According to r²SCAN+rVV10, In (101) on top of LiGaO₂ (100) (β-NaFeO2 structure) (remark: this method failed a lab check: a work of adhesion's change between two substrates) has a work of separation of 0.59 J m-2, an effective work of adhesion min(W_sep, 2γ_metal) of 0.59 J m-2 and a Young's contact angle of 82 degrees.
According to DFT-r2SCAN, BiInPt₂ (space group P6̄m2) has a Vzz at the Pt nucleus of -22.7 ×10²¹ V/m² and a ηQ(Pt) of 0.00.
At the r²SCAN with spin–orbit coupling level, electrons in AsLaPd (space group P6₃/mmc) (remark: The undoped crystal's own electrons and holes change the coefficient by 10 μV/K or more up to 10²¹ per cm³ at 300 K, up to 10²¹ at 600 K and up to 10²¹ at 900 K, and the second set's often at heavier doping and lower temperature too. Those values, of which some even have their sign reversed, hang on the overlap, and on giving electrons and holes the same relaxation time. r2SCAN can close a real gap. HSE06 gives these bands no gap) shows a thermoelectric power at 300 K and a carrier density of 1e+18 cm⁻³ of -8 μV K⁻¹.
According to DFT-r2SCAN, Mg₂MnN₄Tc (space group P2) has a formation enthalpy of -0.70 eV atom⁻¹.
At the r²SCAN with spin–orbit coupling level, CFe₆Ga₂ (space group P4/mmm) shows a magnetocrystalline anisotropy coefficient of 0.25 MJ/m³, a magnetic anisotropy energy (MAE) of 0.027 meV per magnetic atom, a μ₀H_a of 1.0 T, a magnetic hardness parameter κ of 0.90 and a theoretical limit of the magnetic energy product (BH)_max of 77 kJ/m³.
At the r²SCAN with HSE06 band edges level, a Mn atom occupying a Ta lattice site (MnTa) in orthorhombic calcium bismuth tantalate (remark: further charges may be stable) shows a (0/+) thermodynamic transition level above the valence band edge of 0.71 eV.
At the HSE06 with spin–orbit coupling level, electrons in BCa₂ClO₃ (space group P2₁/c) shows a peak τ-scaled power factor σS²/τ at 600 K under the constraint abs(S) ≥ 100 μV K⁻¹ of 8.1 ×10¹⁰ W/(m K² s).
At the r²SCAN with spin–orbit coupling level, Au₂FeO₆Sc (space group C2/c) shows a Fe orbital moment for magnetization along [3 0 4̄] of 0.028 μB and a Fe orbital moment for magnetization along the b axis of 0.027 μB.
According to r²SCAN+rVV10, F-43m SiC(111)B on R-3 CaSnO3(01-12) has a work of separation of 2.10 J m-2, a shortest interatomic distance across the interface of 1.63 Å and an interface dipole of 1.47 eV.
At the r²SCAN+rVV10 level, Ba8Rh2F (space group C2/m) shows a total magnetic moment per atom of 0.00 μ_B/atom.
At the DFT-HSE06 level, interstitial Ag (Agᵢ) in amorphous O₀.₆₆₆₇Hf₀.₁₆₆₇Si₀.₁₆₆₇ (site-averaged) (remark: this method missed its lab check; a learned potential made the glass) shows a vertical charge transition level above the VBM, charge 0 to +1 of 2.99 eV, an E_CBM − ε_vert(0→+1) of 2.94 eV, a vertical charge transition level above the VBM, charge 0 to -1 of 5.59 eV, an E_CBM − ε_vert(0→-1) of 0.36 eV, a vertical charge transition level above the VBM, charge -1 to 0 of 2.58 eV and an E_CBM − ε_vert(-1→0) of 3.37 eV.
At the r²SCAN+rVV10 level, Au₂Na₂Te₄Th (space group C2/m) shows a Vzz at the Au nucleus of 17.8 ×10²¹ V/m² and a ηQ(Au) of 0.21.